First-principles data

double perovskite Ba2ZnWO6 by G0W0 with spin-orbit coupling -> calculated band gap 4.80 eV